Computed values

formula; symmetry; functional; remark; E_f [eV atom⁻¹]
IrCo3Ni; Imm2; HSE06; doubtful: it includes the strain energy of another functional's geometry; -0.01